crystal	space group	case	method	E$_{surf}$ [J/m^2]
PtAlSi	Cmce	(210)-oriented surface	DFT-r2SCAN	1.54
ZnIn$_{2}$SnP$_{4}$	I$\bar{4}$2m	(101)-oriented surface	DFT-r2SCAN	0.84
TaPd$_{4}$PtAu$_{4}$	Cmmm	(010)-oriented surface	DFT-r2SCAN	0.87
(NH$_{4}$)$_{3}$NaSn$_{4}$F$_{12}$	P1	(100)-oriented surface	DFT-r2SCAN	0.18
CaRh$_{3}$As$_{2}$	C2/m	(001)-oriented surface	DFT-r2SCAN	1.39
HfCoP	Pnma	(101) surface, no spin	DFT-r2SCAN	2.25
Sr2CdWO6	P2_1/c, #14	(10-1) slab	r²SCAN+rVV10	1.33
SrNi$_{2}$Al$_{3}$	Cmcm	(530)-oriented surface, treated as non-magnetic	DFT-r2SCAN	1.31